Calculated properties

r2SCAN predicts that an In atom (bonded to 4 O; to 5 O without the defect; 2.50 Å from the defect) at an O vacancy (charge 0; the missing O was bonded to 2 In and 1 Zn; nearest metals In at 1.8 Å, Zn at 2.1 Å, In at 2.5 Å, Ga at 3.1 Å and Ga at 3.6 Å) in low-density a-InGaZnO₄ (ρ = 5.24 g/cm³) (remark: such values missed their lab check, which had only other elements; a learned potential made the glass) has a ¹¹⁵In nuclear quadrupole coupling constant (C_Q) of -269 MHz and an EFG asymmetry parameter η of 0.41.